Calculated properties

We ran DFT-r2SCAN on O vacancy in a-InGaZnO4 (mean over sites, Fermi level at the conduction band minimum, against ½O2) (remark: a learned potential made the glass; not checked against measurements) and found that its energy required to form the defect in charge state +2 is 3.04 eV.
When substitutional As on the Si site (As_Si) in hafnon (HfSiO4) is calculated with DFT-r2SCAN (remark: this charge state isn't settled), the r_min(As–O), charge state q = -3 is 1.88 Å and the Δr(As) from the lattice site, q = -3 is 0.89 Å.
We ran RPBE on rescaled r2SCAN geometries on Al (Fm-3m) (remark: not checked against measurements) and found that its bulk Sharvin conductance per unit area in the [10-1] direction at 300 K is 1.44 ×10¹⁵ S/m².
We ran transition-state theory on HSE06-D3(BJ)//r2SCAN+rVV10 on the reaction O-H* + Ru(tmm)(CO)3 → O-Ru(CO)3(tmm·H)* (Ru(tmm)(CO)3 = tricarbonyl(trimethylenemethane)ruthenium) at a full inhibitor layer of butanethiol (bound by BuSH + OH* → C4H9S* + H2O; 3.0 per nm²), less one molecule per cell, on m-ZrO2(-111) hydroxylated with 4.5 bridging OH nm⁻² (1.33 nm² slab cell, gas phase at 10 Pa) (remark: not checked against measurements; an unconfirmed saddle; with estimated vibrations) and found that its log10(k/s⁻¹) from the adsorbed state at 250 °C is -2.4.
We ran DD-PBE0 on HSE06 geometries on substitutional C on the O site (C_O) in alpha-Al2O3 (charge -1, spin 1/2, about C2 symmetry, nucleus: Al with 1 C at 1.88 Å and 5 O at 1.88 to 2.06 Å, 1.88 Å from the atom with the most spin, mean of 2 alike) and found that its ²⁷Al quadrupolar coupling constant is -16.0 MHz and its net unpaired spin inside the atomic Voronoi polyhedron is 0.018 electrons.
When NH2 precursor or reactant on an unpassivated monoclinic HfO2(001) surface (undissociated, 0.95 molecules/nm²) is calculated with RPBE-D3//r2SCAN+rVV10 (remark: not checked against measurements; the surface is metastable, as it has a lower form), the binding energy to the surface (negative if bound) is -1.55 eV.
We ran harmonic transition-state theory on rev-vdW-DF2 on the reaction SiN* → N* + Si* on Si-terminated C54-TiSi2(111) (remark: this method missed its lab check on barriers) and found that its lg(k_fwd/s⁻¹) at 200 °C is 6.7, its lg(k_fwd/s⁻¹) at 300 °C is 7.8 and its lg(k_fwd/s⁻¹) at 400 °C is 8.6.
We ran PBEsol on HSE06 geometries on the model's 13 Si atoms bonded to four O in the amorphous SiO2 on the channel's upper face in a stack of HfO2/SiO2/strained-Si0.5Ge0.5(001) stack (Si in-plane lattice parameter) (remark: atoms' shifts narrowly missed their lab check; one small model of the interface; the alloy is an ordered stand-in; the frozen core made Si's shifts 12% too large in test molecules; includes this model's interface dipole) and found that its average initial-state silicon 2p core-level binding energy shift with respect to the mean line position within the Si0.5Ge0.5 is 1.27 eV, its min ΔEB(Si 2p, initial state) relative to the Si0.5Ge0.5 interior mean is 0.83 eV and its maximum initial-state Si 2p binding energy shift relative to the average line inside the Si0.5Ge0.5 is 1.70 eV.
We ran HISS on N on O's site in amorphous In-Zn oxide (In:Zn = 1:2) (at an O site originally bonded to Zn at 2.02 Å, Zn at 2.04 Å, In at 2.09 Å, In at 2.16 Å, Fermi level at the conduction band minimum, against ½N2 and ½O2) (remark: a learned potential made the glass; not checked against measurements, and a related check on crystals missed; a single hole may be bound too weakly; one site in one model) and found that its energy required to form the defect in charge state 0 is 4.92 eV.
When the bcc Mo(001) / Si-terminated fluorite CoSi2(001) junction (from bottom to top, interface supercell of 13:9 surface cells, strain no more than 0.4%, close-packed rows 34° off those of the crystal before) is calculated with PBEsol + Landauer transport (remark: the same calculation in r2SCAN missed its lab check on sharp joins of pure metals; an idealized interface), the area-normalized resistance is 3.17 fΩ m², the electron reflection coefficient R (mean), bottom Mo side incidence is 81.4 %, the mean electron reflection probability for incidence from the upper CoSi2 is 69.3 % and the area-normalised Landauer conductance, G/A is 0.2380 ×10¹⁵ S/m².
We ran DFT-r2SCAN on substitutional Ga on the P site (Ga_P) in ZB InP (total spin moment of 3 μB in the +1 charge state and 2 μB in the 0 charge state) (remark: the same atoms are lower as another defect; the spin is unsure) and found that its ΔQ in the one-dimensional configuration coordinate diagram (+1/0) is 2.99 amu^½ Å and its peak atomic displacement for the +1/0 charge-state pair is 0.11 Å.
When substitutional Sb on the S site (Sb_S) in cubic ZnS is calculated with DD-RSH-CAM, the r_min(Sb–Zn), charge state q = -1 is 2.47 Å and the Δr(Sb) from the lattice site, q = -1 is 0.01 Å.
We ran DFT-r2SCAN on P substituting for Ru at the Σ5 (210)[001] symmetric tilt grain boundary in RuAl with the CsCl structure (replacing the most tightly squeezed ruthenium atom, one solute atom for every 1.19 nm²) (remark: not checked against measurements) and found that its ΔE_seg from a substitutional site in bulk RuAl (negative = attractive) is -0.03 eV.
When dissociative electron attachment to gas-phase RuCl(OH) yielding Cl⁻ and Ru(OH) is calculated with ωB97M-V//ωB97X-D3(BJ) (remark: not checked against measurements), the 0 K thermochemical limit for the reaction is 0.54 eV.
When Gd-substituted GaN in the layered hexagonal phase, kept flat, with Gd at 50% cation-site occupancy (zero pressure, one Ga24Gd24N48 SQS) is calculated with r2SCAN+rVV10 (remark: not checked against measurements), the a is 3.689 Å and the cell parameter c is 4.942 Å.
When the gas-phase dissociative ionization e⁻ + EtCOOH → C2H5 + HOCO⁺ + 2 e⁻ (parent molecule: propionic acid) is calculated with CCSD(T)//ωB97X-D3(BJ), the 0 K thermochemical limit for the reaction is 12.02 eV.
When the gas-phase electron-impact dissociative ionization e + Fe(PF3)2 → Fe(PF3)⁺ + PF3 + 2e is calculated with PBE0-D3(BJ)//ωB97X-D3(BJ) (remark: not checked against measurements), the 0 K thermochemical limit for the reaction is 7.62 eV.
When SiHF* → SiH* + F* on Ru(0001) is calculated with optB88-vdW//rev-vdW-DF2 (remark: the same calculation in rev-vdW-DF2 missed its lab check; a bond is so stretched that an adsorbate may be little more than its pieces; the barrier may be far too high, as the path may not begin at the reactant's lowest pose), the activation barrier relative to the adsorbed reactant is 1.45 eV.
When the aqueous complexation reaction [Ga(H2O)6]³⁺ + C2H4NO2⁻ = [Ga(C2H4NO2)(H2O)4]²⁺ + 2 H2O (ligand, in any protonation state: glycinate) is calculated with DLPNO-CCSD(T)/CBS//B3LYP-D4 plus ωB97M-V/SMD solvation with no outer waters (remark: the same calculation in ωB97M-V/SMD missed its lab check; the method's mean absolute error on like measurements is 9.5 log units), the log K for binding at 25 °C is 24.3.
We ran harmonic transition-state theory on optB88-vdW//rev-vdW-DF2 on the reaction CH3CH2CH* → CH3CH2C* + H* on Si-terminated PtSi(011) (axes b < a < c) (remark: the same calculation in rev-vdW-DF2 missed its lab check on barriers) and found that its lg(k_fwd/s⁻¹) at 200 °C is -2.4, its lg(k_fwd/s⁻¹) at 300 °C is 0.3 and its lg(k_fwd/s⁻¹) at 400 °C is 2.2.
We ran PBEsol + Landauer transport on P at the Σ5 (001) twist grain boundary in bcc Mo (substituting for Mo, 2.01 solute atoms per nm²) (remark: the same calculation in r2SCAN missed its lab check on pure metals' clean boundaries; the solute changed the boundary's structure; may not be converged) and found that its impurity-induced excess boundary resistance (resistance × area) is -0.030 fΩ m², its area-normalized resistance is 1.04 fΩ m², its average reflection probability R is 56.9 % and its area-normalised Landauer conductance, G/A is 0.5482 ×10¹⁵ S/m².
We ran RPBE + Boltzmann transport on β-PdZn (#123) (remark: the same calculation in r2SCAN missed its lab check) and found that its electron-phonon resistivity at 295 K along [100] is 5.50 μΩ·cm, its phonon-limited electrical resistivity along c at 295 K is 2.79 μΩ·cm and its directionally averaged electron-phonon resistivity at 295 K is 4.15 μΩ·cm.
We ran ωB97M-V/SMD//B3LYP-D4 with no outer waters on [Ru(NH3)4(H2O)2]^3+ + NH3 <=> [Ru(NH3)5(H2O)]^3+ + H2O (aqueous) (remark: this method missed its lab check; the method's mean absolute error on like measurements is 8.1 log units) and found that its log K for binding at 25 °C is 8.4 and its standard reaction Gibbs energy at 25 °C is -47.9 kJ mol⁻¹.
We ran DFT-PBEsol on the band of the antisymmetric Si-C stretch of CH3 bonded to Si (mixed with the rock of CH3 bonded to Si; skeletal bend at Si bonded to two C, N and O; one mode per cell) at the reacting site after the step O-H* + SiMe2(NMe2)2 → O-SiMe2(NMe2)* + HNMe2 on α-cristobalite SiO2(101) with a single-silanol density of 4.9 nm⁻² (cell area 1.6 nm²) (remark: not checked against measurements; the product may have lower forms) and found that its out-of-plane IR intensity per cell is 6.2 km/mol.
When the reaction CH2CH(O)CHC* + O* → CHCH(O)CHC* + OH* on Ir(111) is calculated with harmonic transition-state theory on RPBE//rev-vdW-DF2 (remark: a much lower path may exist), the log10 of the site-normalized forward rate constant in s⁻¹ at unit coverages, 200 °C is -1.2, the log10 of the site-normalized forward rate constant in s⁻¹ at unit coverages, 300 °C is 1.3, the log10 of the site-normalized forward rate constant in s⁻¹ at unit coverages, 400 °C is 3.1 and the 300 °C reverse rate constant per site at unit coverages, log10(k/s⁻¹) is 6.5.
When substitutional Fe on the Si site (Fe_Si) in β-Si3N4 (q = -1, S = 5/2, without phonon–carrier scattering, n_def = 1×10²⁰ cm⁻³) is calculated with HSE06 (partly with r2SCAN force constants) + T-matrix and Boltzmann transport (remark: the same calculation in r2SCAN missed its lab check on dopants that give free carriers; the defect's scattering is probably a little low; leaves out scattering by the defect's spin or reorientation; this method makes the pure crystal's conductivity far too high), the lattice thermal conductivity perpendicular to the c axis at 300 K is 75.0 W/mK and the phonon thermal conductivity parallel to the c-axis at T = 300 K is 134 W/mK.
We ran r2SCAN+rVV10 on the reaction Si-CH3 + H2O → Si-OH + CH4 of one molecule with one Si-CH3 bond in hydrogenated amorphous silicon carbonitride (SiCN:H) with 39% H (modelled as Si36N22C28H54) (at one 1.85 Å bond picked for a low product, with the attacked Si bonded to 2 N and 2 C, and the leaving C to 3 H and 1 Si at angles of 108°, 110° and 114° to the bond, in the product) (remark: the glass is a bond-switching model) and found that its Bader atomic charge Q of the attacked silicon centre is 3.07 e and its net atomic charge of the molecule's O from Bader analysis is -1.49 e.
When the reaction O-H* + Hf(NEtMe)4 → O-Hf(NEtMe)3* + HNEtMe (first ligand exchange) on hydroxylated wurtzite ZnO(10-10), with 3.0 terminal OH, 3.0 bridging OH and 3.0 H2O per nm² (1.34 nm² surface cell) is calculated with RPBE//r2SCAN+rVV10 (remark: r2SCAN+rVV10 missed its lab check on barriers; a barrierless path may exist), the transition-state energy relative to the adsorbed state is 0.00 eV, the apparent activation energy (TS relative to the separated reactants) is 1.32 eV and the activation energy of the reverse reaction starting from the adsorbed products is 0.36 eV.
When a substitutional Se atom (Se_Ge) in α-Ge (neutral charge state) is calculated with DFT-HSE06 (remark: rough, as its electronic state depends on the k-points), the d_Se–Ge (4 nearest Ge) is 2.60 Å.
When an α-In2Se3-type monolayer of Ga2S3 (at +2% biaxial strain, in a form with sixfold metals and the middle anion centred (AbCaB), on the polar form's lattice) is calculated with DFT-r2SCAN (remark: not checked against measurements), the energy relative to the polar form is 586.43 meV per 5-atom cell.
We ran ωB97M-V//PBE0-D3(BJ) on the gas-phase reaction SnCl4(PMe3) → SnCl4 + PMe3 (remark: not checked against measurements) and found that its DH_298 (bond dissociation enthalpy) is 80.5 kJ mol⁻¹, its ΔG (298 K, 1 bar) is 33 kJ mol⁻¹, its ΔG (500 K, 1 bar) is -1 kJ mol⁻¹ and its ΔG (700 K, 1 bar) is -34 kJ mol⁻¹.
We ran DFT-r2SCAN on Pd2Si (P-62m) and found that its clamped-ion bulk modulus under uniform strain is 197 GPa.